DFT results

LDA predicts that Sc4As2BiSb in #166 (1 + 1 superlattice) (remark: doubtful: it includes the strain energy of another functional's geometry) has a formation energy of -1.16 eV per atom.
LDA gives Cu4SnGeS2Te4 in Pmm2 (1 + 1 superlattice) (remark: doubtful: it includes the strain energy of another functional's geometry) a formation energy of -0.16 eV per atom.
BLYP gives C49 hafnium digermanide (remark: doubtful: it includes the strain energy of another functional's geometry) a formation energy of -0.22 eV per atom.
r2SCAN gives ordered Cr4In0.5Ga0.5 in #85 (2 + 2 superlattice) a formation energy of 0.36 eV per atom.
HSE06 gives SrMgNiPdSi2 in P2/m (1 + 1 superlattice) (remark: doubtful: it includes the strain energy of another functional's geometry) a formation energy of -0.61 eV per atom.
PBEsol gives MnFe2 in Fmmm a formation energy of 0.05 eV per atom.
SevenNet-l3i5 (machine-learned potential) gives AgHgAl2O4 in P-6m2 a formation energy of -1.90 eV per atom.
PBEsol gives Nb3In in #223 a formation energy of -0.01 eV per atom.
optB88-vdW gives Hf3Ti3Te4Se2 in #155 (2 + 2 superlattice) (remark: doubtful: it includes the strain energy of another functional's geometry) a formation energy of -0.73 eV per atom.
MACE-MPA-0 (machine-learned potential) predicts that TaNbNi3 in #99 (1 + 1 superlattice) has a formation energy of -0.25 eV per atom.
MACE-MPA-0 (machine-learned potential) gives ordered Hf0.5Ti0.5W2N in #99 (1 + 1 superlattice) a formation energy of -0.75 eV per atom.
r2SCAN predicts that BaSrCuO3 in #47 (1 + 1 superlattice) has a formation energy of -2.21 eV per atom.